- freestanding ZrO2 membrane with (101) faces and 5 cation layers, derived from the tetragonal P42/nmc polymorph, orientation given for a 3.6 × 3.6 × 5.2 Å bulk cell, each surface carrying 1 adsorbed H2O per 45 Å²: one-shot HSE06 on r2SCAN+rVV10 orbitals and geometries (remark: this method missed its lab check; sensitive to the arrangement of H; the k-mesh can miss a band edge) depth of the bulk valence band maximum below the average of the two surface vacuum levels 7.92 eV
- freestanding (010)-oriented Hf0.5Zr0.5O2 thin film 6 cation layers thick, cut from the ferroelectric orthorhombic Pca2_1 phase, [001] polar axis, Hf and Zr on alternating atomic planes, HCl adsorbed on both surfaces at 2 per 27 Å² each: one-shot HSE06 on r2SCAN+rVV10 orbitals and geometries (remark: not checked against measurements; sensitive to the arrangement of H; the k-mesh can miss a band edge) ionisation energy I (mean of top and bottom faces) 8.68 eV, depth of the conduction band minimum below the vacuum level, averaged over both faces 3.73 eV, calculated band gap (counting any surface states) 4.95 eV
- free-standing (10-10) film of 4 cation layers cut from hexagonal (P-3m1) La2O3, indexing cell: 3.9 × 3.9 × 6.1 Å, adsorbates: none: r2SCAN+rVV10 (remark: the same calculation in HSE06 missed its lab check; it may have no barrier to the lower form; only metastable; the k-mesh can miss a band edge) depth of the bulk valence band maximum below the higher of the two surface vacuum levels 5.57 eV, ionization energy from the bulk VBM at the surface with the lower vacuum level 5.53 eV
- (210) slab in vacuum with 14 cation layers cleaved from bulk rock-salt MgO (space group Fm-3m), without adsorbed species: one-shot HSE06 on r2SCAN+rVV10 orbitals and geometries (remark: this method missed its lab check; the k-mesh can miss a band edge) depth of the bulk valence band maximum below the average of the two surface vacuum levels 6.38 eV
- free-standing (110) film of 8 cation layers cut from zinc blende (F-43m) GaN, indexing cell: 4.5 × 4.5 × 4.5 Å, adsorbates: none: one-shot HSE06 on r2SCAN+rVV10 orbitals and geometries (remark: this method missed its lab check; the k-mesh can miss a band edge) depth of the bulk valence band maximum below the average of the two surface vacuum levels 6.71 eV
- isolated slab with 5 metal-atom layers built from bulk non-polar Pbcn HfO2 in the (011) orientation, indexing cell: 4.9 × 5.7 × 5.2 Å, adsorbates: none: HSE06 on r2SCAN+rVV10 geometries (remark: this method missed its lab check; it may have no barrier to the lower form; only metastable; the k-mesh can miss a band edge) depth of the bulk valence band maximum below the average of the two surface vacuum levels 7.57 eV
- freestanding (11-20)-oriented film of wurtzite AlN (P63mc, 10 cation layers thick), after adsorption of 1 HF per 27 Å² on each of the two surfaces: one-shot HSE06 on r2SCAN+rVV10 orbitals and geometries (remark: not checked against measurements; sensitive to the arrangement of H; the k-mesh can miss a band edge) ionisation energy I (mean of top and bottom faces) 7.46 eV, depth of the conduction band minimum below the vacuum level, averaged over both faces 3.07 eV, calculated band gap (counting any surface states) 4.40 eV
- isolated slab of 2 cation layers cleaved from bulk brookite TiO2 parallel to (210), indexing cell: 9.2 × 5.4 × 5.1 Å, adsorbates: none: one-shot HSE06 on r2SCAN+rVV10 orbitals and geometries (remark: not checked against measurements; the k-mesh can miss a band edge) ionisation energy I (mean of top and bottom faces) 8.55 eV